## Lu2ZnSi2 (Immm)
r2SCAN+SOC results
near-Fermi-level density of states (DOS, window half-width ≈ 0.2 eV): 0.543 states/eV per atom